Calculated properties

formula; system; functional; remark; result
clean Si0.5Ge0.5(001)-2×1, strained to the lattice of Si (−2.0%); reaction SiH4(g) → SiH3* + H* (dissociative adsorption) at the two atoms of one dimer (bare Si and bare Si), 2.36 nm² cell; r2SCAN+rVV10; one random arrangement of the alloy; "ΔE_ZPE of the intrinsic activation barrier (adsorbed state → TS) -0.03 eV; zero-point energy correction to the transition-state energy relative to the separated reactants 0.02 eV; ΔE_ZPE of adsorption, prior to reaction 0.04 eV; ZPE(product) − ZPE(separated reactants) 0.06 eV"
alpha-cristobalite SiO2 (101) surface, single silanol coverage 4.9 /nm²; "reaction O-SiMe2(NMe2)* + N2H4 → O-SiMe2(NHNH2)* + HNMe2 (co-reactant's ligand exchange; following O-H* + SiMe2(NMe2)2 → O-SiMe2(NMe2)* + HNMe2; the grafted Si is bonded to one O of the surface), 1.63 nm² cell"; r2SCAN+rVV10; -; "ΔE_ZPE of the intrinsic activation barrier (adsorbed state → TS) -0.08 eV; zero-point energy correction to the transition-state energy relative to the separated reactants -0.04 eV; ΔE_ZPE of adsorption, prior to reaction 0.04 eV; ZPE contribution to the overall reaction energy, with reactants and products both at infinite separation 0.02 eV"